CSi$_{2}$N$_{4}$ (space group P2$_{1}$/m) ([010] axis strained uniaxially by +1%) was studied in HSE06@PBE, where its computed E$_{gap}$ equals 3.43 eV.